BH2 on B/Ir(211) at an B precoverage of 3.7 atoms/nm², simulation cell of 1.09 nm² in the surface plane by optB88-vdW//rev-vdW-DF2 (remark: the same calculation in rev-vdW-DF2 missed its lab check on clean surfaces; an adsorbed state may be short-lived) -> formation energy relative to BH3(g) and H2(g) -2.00 eV, shift in adsorption energy vs. the clean surface (positive if weaker) 0.22 eV
atomic H adsorbed on Al-terminated θ-CuAl2(001) precovered with 2.2 hfac per nm², 1.83 nm² cell, hfac: hexafluoroacetylacetonate by r2SCAN+rVV10//rev-vdW-DF2 (remark: the same calculation in rev-vdW-DF2 missed its lab check on clean surfaces; the layer rearranges into a lower form than its reference; the search may have missed a lower arrangement of the layer) -> E_f [reference species: H2(g)] -0.34 eV
OH on CO-precovered Rh(211) (9.4 CO/nm²), simulation cell of 1.07 nm² in the surface plane by rev-vdW-DF2 (remark: this method missed its lab check on clean surfaces) -> formation energy relative to H2O(g) and H2(g) 0.00 eV, shift in adsorption energy vs. the clean surface (positive if weaker) 0.58 eV
O interstitial near the amorphous HfO2/amorphous SiO2 interface, 1.0 Å into the amorphous HfO2 from interface 2, bonded to 2 Hf + 1 O at charge +2, bonded to 2 Hf + 1 Si at charge -2, Fermi level at the VBM of amorphous HfO2, against O2 molecules by HISS (remark: one site in one model; not checked against measurements) -> formation energy of the +2 charge state -2.57 eV, formation energy of the +1 charge state -0.42 eV